crystal & space group & case & experiment & functional & result \\
\hline
Ti4In3 & P63/m & - & - & r2SCAN meta-GGA & average volume per atom 19.2 Å³/atom \\
CsGaP & C2/m & - & - & HSEsol & average volume per atom 28.3 Å³/atom \\
Ta6Ga5 & P63/mmc & (10-11) face & - & the study of adsorption in BEEF-vdW (on RPBE's structures) & BEEF-vdW ensemble uncertainty in the H adsorption energy 0.07 eV \\
rhombohedral bismuth(III) selenide & - & - & formation enthalpy = -145.5 kJ/mol (298.15 K) & SCAN & ΔEf -0.31 eV/atom \\